compound  symmetry  system  theory  remark  result
Mg2HgN2  C2/m  -  r2SCAN  -  mean electron mass 0.30 m_e
BiSb₃S₄Te₂  Pm  -  HSE06+D3(BJ)  doubtful  hole mass (harmonic mean over directions) 0.365 m_e
MgSc₂Rh  P4mm  6 GPa  HSE06  -  calculated band gap 0.00 eV
V₆WSn  Pm3̄  -  GAM  -  density of states within about 0.2 eV of the Fermi level 0.885 states/eV per atom